1. TiSSe, sheet, -2.4% biaxial strain in its plane: DFT-PBE mean distance to the nearest neighbour 2.453 Å, height between the outermost atoms 3.038 Å, shortest distance from S to its first shell of neighbours 2.395 Å, longest distance from S to its first shell of neighbours 2.395 Å